{"formula": "LiHZnP2O7", "sg": "#2", "xc": "MACE-MPA-0 (machine-learned potential)", "volume per atom [Å^3/atom]": 10.8}
{"formula": "MgCdSSe", "sg": "#25", "case": "biaxial ε∥ = -1%, (001) plane", "xc": "PBEsol", "lattice parameter along the a axis [Å]": 4.122, "b lattice parameter [Å]": 4.129, "lattice parameter c [Å]": 5.911, "crystal density [g/cm3]": 4.090, "average nearest-neighbor distance ⟨dNN⟩ [Å]": 2.500, "distance from selenium to the closest atom in its first coordination shell [Å]": 2.554}
{"formula": "Mo5Al3", "sg": "I4/mcm", "xc": "LDA", "volume per atom [Å^3/atom]": 14.7}
{"formula": "ordered ZrGe0.25Si1.75", "sg": "#5", "case": "in the unit cell of Ti4GeSi7", "xc": "PBEsol", "DOS within ~0.4 eV of EF [states/eV per atom]": 0.307}